Simulation summary

rev-vdW-DF2 on r²SCAN+rVV10 geometries gives 1T-HfS2 monolayer, free-standing, with one top-side S point vacancy and one W atom (remark: not checked against measurements; assumes that the spin changes freely) a barrier to pass through the sheet from its deepest site of 2.11 eV.